Calculated properties

Calculations on SiSSe [P21/c] (-2% uniaxial strain along [001]) with LDA (remark: doubtful) yield a m$_e$* of 0.57 m₀.